Calculated properties

potassium europium tantalum oxide (K2EuTa5O15) [Pbam] by r2SCAN shifted to the HSE06 gap => calculated onset above band gap 0.18 eV, onset of direct absorption at 10 per μm 5.91 eV, direct absorption at 589 nm 0.00 per μm, efficiency of an ideal solar cell 0.5 μm thick by direct absorption 11.6 %
C9H6N2S [P-1] by r2SCAN+rVV10 shifted to the HSE06 gap => calculated onset above band gap 0.02 eV, onset of direct absorption at 10 per μm 2.63 eV, direct absorption at 589 nm 0.00 per μm, efficiency of an ideal solar cell 0.5 μm thick by direct absorption 10.2 %
AsP3 [Pm] by r2SCAN+rVV10 shifted to the HSE06 gap => calculated onset above band gap 0.23 eV, onset of direct absorption at 10 per μm 1.96 eV, direct absorption at 589 nm 11 per μm, efficiency of an ideal solar cell 0.5 μm thick by direct absorption 14.4 %
BiInS3 [Pnma] by r2SCAN+rVV10 shifted to the HSE06 gap => calculated onset above band gap 0.35 eV, onset of direct absorption at 10 per μm 2.95 eV, direct absorption at 589 nm 0.00 per μm, efficiency of an ideal solar cell 0.5 μm thick by direct absorption 10.6 %
potassium copper plutonium selenide (K2Cu2PuSe4) [C2/m] by r2SCAN+rVV10 shifted to the HSE06 gap => calculated onset above band gap 0.27 eV, onset of direct absorption at 10 per μm 1.00 eV, direct absorption at 589 nm 6.7 per μm, efficiency of an ideal solar cell 0.5 μm thick by direct absorption 15.3 %
C12H17N3O3 [P-1] by r2SCAN+rVV10 shifted to the HSE06 gap => calculated onset above band gap 0.02 eV, onset of direct absorption at 10 per μm 2.82 eV, direct absorption at 589 nm 0.00 per μm, efficiency of an ideal solar cell 0.5 μm thick by direct absorption 5.6 %
Sr2SbI [R-3m] by r2SCAN+rVV10 shifted to the HSE06 gap => calculated onset above band gap 0.30 eV, onset of direct absorption at 10 per μm 2.34 eV, direct absorption at 589 nm 3.6 per μm, efficiency of an ideal solar cell 0.5 μm thick by direct absorption 18.2 %
cesium calcium mercury selenide (Cs2CaHg2Se4) [C2/m] by r2SCAN+rVV10 shifted to the HSE06 gap => calculated onset above band gap 0.03 eV, onset of direct absorption at 10 per μm 3.00 eV, direct absorption at 589 nm 2.6 per μm, efficiency of an ideal solar cell 0.5 μm thick by direct absorption 22.5 %
indium sulfide (InS) [P-6m2] by r2SCAN+rVV10 shifted to the HSE06 gap => calculated onset above band gap 0.08 eV, onset of direct absorption at 10 per μm 3.42 eV, direct absorption at 589 nm 2.1 per μm, efficiency of an ideal solar cell 0.5 μm thick by direct absorption 24.9 %
thallium rhodium fluoride (TlRhF5) [C2/c] by r2SCAN shifted to the HSE06 gap => calculated onset above band gap 0.02 eV, onset of direct absorption at 10 per μm 1.85 eV, direct absorption at 589 nm 7.5 per μm, efficiency of an ideal solar cell 0.5 μm thick by direct absorption 27.6 %
GdCrO4 [I4122] by r2SCAN+U shifted to the HSE06 gap => calculated onset above band gap 0.31 eV, onset of direct absorption at 10 per μm 2.33 eV, direct absorption at 589 nm 0.00 per μm, efficiency of an ideal solar cell 0.5 μm thick by direct absorption 9.2 %
SrNdCuSe2S [Cmcm] by r2SCAN shifted to the HSE06 gap (remark: 4f levels left out) => calculated onset above band gap 0.69 eV, onset of direct absorption at 10 per μm 3.40 eV, direct absorption at 589 nm 0.00 per μm, efficiency of an ideal solar cell 0.5 μm thick by direct absorption 9.9 %
intermetallic K2BaPbBi2 [Pmc21] by r2SCAN+rVV10 shifted to the HSE06 gap => calculated onset above band gap 0.38 eV, onset of direct absorption at 10 per μm 1.00 eV, direct absorption at 589 nm 35 per μm, efficiency of an ideal solar cell 0.5 μm thick by direct absorption 4.4 %
C12H36Cl2MoP4 [I-42m] by r2SCAN+rVV10 shifted to the HSE06 gap => calculated onset above band gap 0.06 eV, onset of direct absorption at 10 per μm 4.54 eV, direct absorption at 589 nm 0.00 per μm, efficiency of an ideal solar cell 0.5 μm thick by direct absorption 2.6 %
tantalum molybdenum oxide (TaMo2O6) [P42nm] by r2SCAN+U shifted to the HSE06 gap => calculated onset above band gap 0.17 eV, onset of direct absorption at 10 per μm 1.61 eV, direct absorption at 589 nm 31 per μm, efficiency of an ideal solar cell 0.5 μm thick by direct absorption 27.5 %
CaIrTeO6 [P-31c] by r2SCAN shifted to the HSE06 gap => calculated onset above band gap 0.09 eV, onset of direct absorption at 10 per μm 1.78 eV, efficiency of an ideal solar cell 0.5 μm thick by direct absorption 22.3 %
lithium phosphide (LiP2) [P21/c] by r2SCAN shifted to the HSE06 gap => calculated onset above band gap 0.52 eV, onset of direct absorption at 10 per μm 2.96 eV, direct absorption at 589 nm 0.00 per μm, efficiency of an ideal solar cell 0.5 μm thick by direct absorption 11.2 %
Na2Ga2Te3S [C2] by r2SCAN+rVV10 shifted to the HSE06 gap => calculated onset above band gap 0.16 eV, onset of direct absorption at 10 per μm 3.19 eV, direct absorption at 589 nm 0.00 per μm, efficiency of an ideal solar cell 0.5 μm thick by direct absorption 7.7 %
Mn3In2Sb3O14 [C2/m] by r2SCAN+U shifted to the HSE06 gap => calculated onset above band gap 0.78 eV, onset of direct absorption at 10 per μm 4.66 eV, direct absorption at 589 nm 0.00 per μm, efficiency of an ideal solar cell 0.5 μm thick by direct absorption 3.1 %
potassium barium technetium oxide (KBa2TcO6) [P21/c] by r2SCAN shifted to the HSE06 gap => calculated onset above band gap 0.27 eV, onset of direct absorption at 10 per μm 3.10 eV, direct absorption at 589 nm 0.00 per μm, efficiency of an ideal solar cell 0.5 μm thick by direct absorption 6.2 %
copper cadmium tin sulfide (Cu2CdSn3S8) [R-3m] by r2SCAN shifted to the HSE06 gap => calculated onset above band gap 0.23 eV, onset of direct absorption at 10 per μm 2.27 eV, direct absorption at 589 nm 5.1 per μm, efficiency of an ideal solar cell 0.5 μm thick by direct absorption 22.5 %
potassium thallium uranium bromide (KTl2UBr8) [P2/m] by r2SCAN+rVV10 shifted to the HSE06 gap => calculated onset above band gap 0.10 eV, onset of direct absorption at 10 per μm 2.19 eV, direct absorption at 589 nm 9.1 per μm, efficiency of an ideal solar cell 0.5 μm thick by direct absorption 28.3 %
FrGeAt3 [R3m] by r2SCAN shifted to the HSE06 gap + SOC => calculated onset above band gap 0.08 eV, onset of direct absorption at 10 per μm 1.24 eV, direct absorption at 589 nm 31 per μm, efficiency of an ideal solar cell 0.5 μm thick by direct absorption 11.2 %
Na3Y3HfSe8 [R-3m] by r2SCAN+rVV10 shifted to the HSE06 gap => calculated onset above band gap 0.32 eV, onset of direct absorption at 10 per μm 3.35 eV, direct absorption at 589 nm 0.00 per μm, efficiency of an ideal solar cell 0.5 μm thick by direct absorption 9.6 %